First-principles data

HSE06 predicts that Ta3Se4 [P63/m] has a density of states N(E) averaged over approximately E_F ± 0.4 eV of 0.247 states/eV per atom.
TASK predicts that Sr substituting for Na (site 2 of 2) in Na2LiScCl6 [R3] (1 in 6) has a net magnetic moment of the simulation cell (spin only) of 1 Bohr magnetons and a max. atomic spin moment m_s of 0.460 Bohr magnetons.
MS2 predicts that Cd5Pb3S2Se2Te4 [Fmmm] (remark: doubtful: it includes the strain energy of another functional's geometry) has a ΔH_f of -0.32 eV atom⁻¹.
PBEsol predicts that the (11-20) surface of Zr4SnC2Sb [P-6m2] (6.7 Å film) has a density of states N(E) averaged over approximately E_F ± 0.2 eV of 0.617 states/eV per atom.
HSE06 gives the MgSc4Ag(110) surface [P4/mmm] (d_slab = 9.2 Å) a theoretical energy band gap of 0.00 eV.
DD-r2SCANH predicts that neutral interstitial H (H_i) in HCrO2 [Cc] (32-atom supercell) (remark: doubtful) has a net magnetic moment of the simulation cell (spin only) of 0.500 Bohr magnetons and a max. atomic spin moment m_s of 3.339 Bohr magnetons.
r2SCAN predicts that a neutral B-on-P antisite (site 4 of 4) in B3P2Sb [P3m1] (48-atom cell) has a mean radial displacement of the defect's first coordination shell (positive outward) of -0.145 angstrom and a maximum host-atom displacement of 0.173 angstrom.
r2SCAN+SOC predicts that the LaZnSi(11-20) surface [P-6m2] (d_slab = 10.4 Å) has a work function φ of 3.45 eV.
HSE06+D3 predicts that a nanosheet of AgHS [Aem2] (1L nanosheet) has a theoretical energy band gap of 3.28 eV.
HSE06 gives a neutral In monovacancy (VIn) in a sheet of InTe (In-rich limit, 36-atom supercell) (remark: doubtful: it includes the strain energy of another functional's geometry) a formation energy of 2.16 eV.
LDA gives Ti6CoCu5 [Cmm2] (remark: doubtful: it includes the strain energy of another functional's geometry) a ΔH_f of -0.15 eV atom⁻¹.
HSE06 gives the Mg2HfO4(100) surface [C2/m] (d_slab = 10.6 Å) an average nearest-neighbour interatomic distance of 1.950 angstrom, a slab thickness between the outermost nuclei of 8.590 angstrom and a shortest nearest-neighbor distance of 1.898 angstrom.
PET-OMat-S (machine-learned potential) gives TiCu2 [P6/mmm] an atomic volume of 13.2 Å³/atom.
r2SCAN+SOC gives a neutral B interstitial defect (B_i) in Mg8In [I4/mmm] (27-atom supercell) a density of states N(E) averaged over approximately E_F ± 0.4 eV of 0.337 states/eV per atom.
r2SCAN predicts that TiV3S8 [Immm] has an atomic volume of 17.9 Å³/atom.
MACE-MPA-0 (machine-learned potential) gives Cs3Bi3S3Te2Se [Cm] a polycrystalline transverse sound velocity of 1.599 km/s and an elastic-constant Debye temperature T_D of 161.3 K.